{"formula": "TiAlNb2C4", "sg": "C2/m", "case": "(010)-oriented surface, t_film = 7.7 Å", "xc": "HSE06", "D(E) averaged from about 0.2 eV below to about 0.2 eV above E_F [states/eV per atom]": 0.226}
{"formula": "TiNbV", "sg": "P4/nmm", "case": "(110)-oriented surface, t_film = 6.7 Å", "xc": "HSE06", "D(E) averaged from about 0.2 eV below to about 0.2 eV above E_F [states/eV per atom]": 0.828}
{"formula": "ThBrCl", "sg": "P21/m", "case": "2D slab, 1L nanosheet", "xc": "r2SCAN+SOC", "D(E) averaged from about 0.2 eV below to about 0.2 eV above E_F [states/eV per atom]": 0.422}
{"formula": "Fe5Co6Si", "sg": "Immm", "case": "(001) surface, 5.9 Å film", "xc": "PBEsol", "D(E) averaged from about 0.2 eV below to about 0.2 eV above E_F [states/eV per atom]": 0.835, "spin polarization near E_F [%]": -37.69, "largest atomic spin magnetic moment [Bohr magnetons]": 2.913}
{"formula": "HfPdZn4", "sg": "P4/mmm", "xc": "MS-PBEl", "D(E) averaged from about 0.2 eV below to about 0.2 eV above E_F [states/eV per atom]": 0.447}
{"formula": "ε-Fe2N-type tungsten hemicarbide", "case": "(11-20)-oriented surface, t_film = 7.8 Å", "xc": "BEEF-vdW", "D(E) averaged from about 0.2 eV below to about 0.2 eV above E_F [states/eV per atom]": 0.710}
{"formula": "rhenium(VI) oxide", "sg": "P6/mmm", "case": "(10-10)-oriented surface, t_film = 9.3 Å", "xc": "vdW-DF-cx", "D(E) averaged from about 0.2 eV below to about 0.2 eV above E_F [states/eV per atom]": 0.380}
{"formula": "Pt2NiGe4", "sg": "R-3m", "case": "(11-20) surface, 7.8 Å film", "xc": "r2SCAN", "D(E) averaged from about 0.2 eV below to about 0.2 eV above E_F [states/eV per atom]": 0.448}
{"formula": "Mn3Fe3Ni4", "sg": "P4/mmm", "case": "(110) surface, 3.5 Å film", "xc": "HISS", "D(E) averaged from about 0.2 eV below to about 0.2 eV above E_F [states/eV per atom]": 0.196, "spin polarization near E_F [%]": 26.62, "largest atomic spin magnetic moment [Bohr magnetons]": 4.229}
{"formula": "Ta3Ag2", "sg": "I4/mmm", "case": "(110) surface, 7.1 Å film", "xc": "r2SCAN", "D(E) averaged from about 0.2 eV below to about 0.2 eV above E_F [states/eV per atom]": 0.642}
{"formula": "NbMnAs", "sg": "P-62m", "case": "(10-10)-oriented surface, t_film = 5.6 Å", "xc": "HSE06", "remark": "not the ground state", "D(E) averaged from about 0.2 eV below to about 0.2 eV above E_F [states/eV per atom]": 0.319, "spin polarization near E_F [%]": 4.62, "largest atomic spin magnetic moment [Bohr magnetons]": 3.975}
{"formula": "MgY2Sc", "case": "(110)-oriented film, thickness ~7 Å, Al replacing the outermost Mg atoms", "xc": "PBEsol", "D(E) averaged from about 0.2 eV below to about 0.2 eV above E_F [states/eV per atom]": 1.520}
{"formula": "MgZnIn", "sg": "P-6m2", "case": "(11-20)-oriented surface, t_film = 6.9 Å", "xc": "LDA", "remark": "doubtful", "D(E) averaged from about 0.2 eV below to about 0.2 eV above E_F [states/eV per atom]": 0.467}
{"formula": "Sr2GdO4", "sg": "Pbam", "case": "(100)-oriented surface, t_film = 15.3 Å", "xc": "r2SCAN", "D(E) averaged from about 0.2 eV below to about 0.2 eV above E_F [states/eV per atom]": 0.440, "spin polarization near E_F [%]": 100, "largest atomic spin magnetic moment [Bohr magnetons]": 6.790}
{"formula": "TaNi4P2", "sg": "P42/mnm", "case": "(001)-oriented surface, t_film = 7.0 Å", "xc": "PBEsol", "D(E) averaged from about 0.2 eV below to about 0.2 eV above E_F [states/eV per atom]": 0.767}
{"formula": "D019 Co3Pt", "xc": "PBEsol", "D(E) averaged from about 0.2 eV below to about 0.2 eV above E_F [states/eV per atom]": 0.686, "spin polarization near E_F [%]": -49.99, "largest atomic spin magnetic moment [Bohr magnetons]": 1.790}
{"formula": "D022 VPd3", "sg": "I4/mmm", "case": "(100) surface, 7.6 Å film", "xc": "BLYP", "remark": "not the ground state", "D(E) averaged from about 0.2 eV below to about 0.2 eV above E_F [states/eV per atom]": 1.239, "spin polarization near E_F [%]": 57.25, "largest atomic spin magnetic moment [Bohr magnetons]": 1.933}
{"formula": "ZrTaC2", "sg": "Pmmn", "case": "(010)-oriented surface, t_film = 4.6 Å", "xc": "mBEEF", "D(E) averaged from about 0.2 eV below to about 0.2 eV above E_F [states/eV per atom]": 0.372}
{"formula": "SrAu2Ag2", "sg": "I4/mmm", "case": "(100)-oriented surface, t_film = 4.1 Å", "xc": "r2SCAN", "remark": "doubtful", "D(E) averaged from about 0.2 eV below to about 0.2 eV above E_F [states/eV per atom]": 0.236}
{"formula": "Sc2Au4ZnGa", "sg": "R-3m", "case": "(11-20) surface, 4.6 Å film", "xc": "PBEsol", "D(E) averaged from about 0.2 eV below to about 0.2 eV above E_F [states/eV per atom]": 0.582}
{"formula": "Pd3Cu", "sg": "P63/mmc", "case": "(10-10)-oriented surface, t_film = 9.3 Å", "xc": "LDA", "remark": "doubtful", "D(E) averaged from about 0.2 eV below to about 0.2 eV above E_F [states/eV per atom]": 1.191}
{"formula": "Hf2CuGe2", "sg": "C2/m", "xc": "SG4", "D(E) averaged from about 0.2 eV below to about 0.2 eV above E_F [states/eV per atom]": 0.413}
{"formula": "Ti5In2Sn", "sg": "I4/mmm", "case": "(100)-oriented surface, t_film = 8.3 Å", "xc": "r2SCAN", "D(E) averaged from about 0.2 eV below to about 0.2 eV above E_F [states/eV per atom]": 1.103}
{"formula": "NiCu3Al", "sg": "R3m", "xc": "MS1", "D(E) averaged from about 0.2 eV below to about 0.2 eV above E_F [states/eV per atom]": 0.509, "largest atomic spin magnetic moment [Bohr magnetons]": 0.469}